Al2NP (P3m1) was studied in PET-MAD-S 1.6 (machine-learned potential), where its volume equals 14.9 Å3/atom.

PtZnSeTe (P4/mmm) was studied in optB88-vdW, where its volume equals 21.3 Å3/atom.